Simulation summary

1. C2 Si1 Ti1(11-20) slab in P3m1, film thickness 4.8 Å: DFT (PBE) surface energy 2.09 J/m2
2. O2 Pb1 Zn1(010) slab in P21/m, film thickness 9.2 Å: DFT (PBEsol) (remark: doubtful: the cells may differ in a second way, such as a distortion that only some of them made, so their differences needn't come from the stated change) surface energy 0.40 J/m2
3. D019 Ni3Sn(0001) slab, film thickness 10.6 Å: DFT (PBE) surface energy 1.36 J/m2
4. Cl1 K1 O3(100) slab in Pnma, film thickness 13.8 Å: DFT (r2SCAN) (remark: doubtful: it includes the strain energy of another functional's geometry) surface energy 0.12 J/m2
5. Cr1 Nb1 O4(100) slab in I-4m2, film thickness 7.7 Å: DFT (LDA) (remark: doubtful: it includes the strain energy of another functional's geometry) surface energy 1.05 J/m2
6. Al1 Ga3 N4(11-20) slab in P3m1, film thickness 7.9 Å: AM05 (remark: doubtful: it includes the strain energy of another functional's geometry) surface energy 2.00 J/m2
7. B19 WIr in Pmma, (001) surface, 19.4 Å film: DFT (PBE) surface energy 2.48 J/m2
8. Al2 Ga1 Li3 O6(010) slab in C2/m, film thickness 8.5 Å: DFT (PBE) (remark: doubtful: it includes the strain energy of another functional's geometry) surface energy 1.88 J/m2
9. AlBN2 in R3m, (11-20) surface, 8.6 Å film: MACE-MPA-0 (machine-learned potential) surface energy 1.02 J/m2
10. hexagonal Pd2Si(10-10) slab, film thickness 22.2 Å: PET-OMAD-S (machine-learned potential) surface energy 1.69 J/m2
11. TaN in P-62m, (10-10) surface, 16.5 Å film: DFT (PBEsol) surface energy 2.98 J/m2
12. C1 N1 Zr2(11-20) slab in R-3m, film thickness 9.9 Å: PET-OMat-S (machine-learned potential) surface energy 2.75 J/m2
13. C1 Cs1 N1 S1(100) slab in Pnma, film thickness 4.0 Å: DFT (r2SCAN) surface energy 0.12 J/m2
14. TlAlPAs in P3m1, (11-20) surface, 12.3 Å film: DFT (PBEsol) surface energy 0.40 J/m2
15. β-Sn3N4(0001) slab in P63/m, film thickness 8.6 Å: DFT (PBE) (remark: doubtful: it includes the strain energy of another functional's geometry) surface energy 1.54 J/m2
16. Au3 Cu1 In2(110) slab in P4mm, film thickness 7.5 Å: WC (remark: doubtful: it includes the strain energy of another functional's geometry) surface energy 0.76 J/m2
17. CrB-type CaSi(001) slab, film thickness 5.8 Å: DFT (PBE) (remark: doubtful: it includes the strain energy of another functional's geometry) surface energy 0.89 J/m2
18. δ-WN(11-20) slab, film thickness 7.2 Å: DFT (PBE) surface energy 1.78 J/m2
19. AlN in Fm-3m, (001) surface, 6.1 Å film: PET-OMat-S (machine-learned potential) surface energy 1.29 J/m2
20. rocksalt YS(001) slab in Fm-3m, film thickness 16.4 Å: DFT (PBEsol) surface energy 0.70 J/m2
21. Cd1 S3 Zn2(100) slab in I-4m2, film thickness 3.9 Å: DFT (PBE) surface energy 0.30 J/m2
22. Ge2 Ru2 Th1(100) slab in I4/mmm, film thickness 6.4 Å: PET-OMat-S (machine-learned potential) surface energy 1.79 J/m2
23. stishovite (SiO2) in P42/mnm, (100) surface, film thickness 10.6 Å: DFT (LDA) surface energy 1.74 J/m2; vs lab value: SiO2 (amorphous): mean surface energy 0.259 J/m² (296 K, heat of solution)
24. MnTe2 in Pa-3, (001) surface, 10.1 Å film: DFT (PBE) surface energy 0.33 J/m2
25. Cd2 Se1 Te1(11-20) slab in P3m1, film thickness 9.1 Å: PBE+D3(BJ) (remark: doubtful: it includes the strain energy of another functional's geometry) surface energy 0.33 J/m2
26. C4 Si3 Sn1(11-20) slab in P3m1, film thickness 4.8 Å: DFT (PBE) surface energy 2.20 J/m2
27. Ga5P2As3 in Imm2, (100) surface, 3.9 Å film: DFT (r2SCAN) surface energy 0.62 J/m2
28. Ge1 Ni1 Pt1 Si1(010) slab in P21/m, film thickness 7.1 Å: MACE-MPA-0 (machine-learned potential) surface energy 1.32 J/m2
29. C1 Ge1 Si2(11-20) slab in P3m1, film thickness 6.8 Å: DFT (PBEsol) surface energy 0.46 J/m2
30. Mg1 Pb1 Se1 Te1(11-20) slab in R3m, film thickness 6.4 Å: DFT (PBE) surface energy 0.43 J/m2
31. Pt1 Ru1(11-20) slab in P-6m2, film thickness 6.9 Å: DFT (r2SCAN) surface energy 2.46 J/m2
32. Mg1 O2 Zn1(010) slab in Cm, film thickness 6.6 Å: DFT (LDA) (remark: doubtful: it includes the strain energy of another functional's geometry) surface energy 1.38 J/m2